DFT (r2SCAN) run on rhombohedral Zn3AuCd2 in No. 166, under biaxial strain of -1% in the (0001) plane finished: density of states N(E) averaged over approximately E_F ± 0.2 eV = 0.247 states/eV per atom, average in-plane stress (tensile positive) = -1.191 GPa
EAM (force field) run on tetragonal Cu9FeTi2 in No. 123 finished: Hill-averaged shear modulus G_H = 18.80 GPa, polycrystalline Young's modulus (Hill) = 50.97 GPa, single-crystal elastic constant C11 = 86.29 GPa, single-crystal elastic constant C12 = 59.92 GPa, single-crystal elastic constant C13 = 85.46 GPa, single-crystal elastic constant C33 = 101.9 GPa
DFT (PBEsol) run on monoclinic Al3Cu3Ag2Ni2 in No. 8, under 9 GPa finished: density of states N(E) averaged over approximately E_F ± 0.2 eV = 0.371 states/eV per atom
DFT (PBEsol) run on hexagonal LaSH in No. 187 finished: bulk elastic modulus = 87 GPa
OFR2 run on orthorhombic MnB4 in No. 71, under biaxial strain of +1.5% in the (001) plane finished: net spin moment = 0.12 μ_B/atom
DFT (PBEsol) run on monoclinic SnGe4C in No. 8, -1.5% uniaxial deformation along [001] finished: atomic volume = 20.1 Å3/atom
r2SCANh run on monoclinic Mg3S2Se in No. 8 finished: theoretical band gap = 4.19 eV
hybrid DFT (HSE06) run on LiNbO3-type ZnGeO3 in R3c finished: lowest photon energy hν with α ≥ 10 μm⁻¹ = 5.016 eV, reflectance at 589 nm = 10.60 %, n at 589 nm = 1.965, extinction coefficient at 589 nm = 0.000, n at 193 nm = 2.195, extinction coefficient at 193 nm = 0.295
DFT (r2SCAN) run on cubic AgNi4Se8 in No. 216, +0.8% uniaxial deformation along [111] finished: density of states N(E) averaged over approximately E_F ± 0.4 eV = 0.548 states/eV per atom, E(ε) − E(0) = 0.239 meV atom⁻¹, uniaxial stress (+ tensile, − compressive) = 0.500 GPa
DFT (r2SCAN) run on B19 PtNb finished: bulk elastic modulus = 248 GPa
DFT (PBEsol) run on cubic Hf3N4 in I-43d, +2.4% uniaxial strain along [111] finished: hole eff. mass (directional harmonic avg.) = 0.548 m_e, E(ε) − E(0) = 6.240 meV atom⁻¹, uniaxial stress (+ tensile, − compressive) = 7.610 GPa
TPSS run on TaVO5 in Pmc21, on the lattice of TaNbO5 finished: theoretical smallest valence-to-conduction band gap at the same k-point = 1.718 eV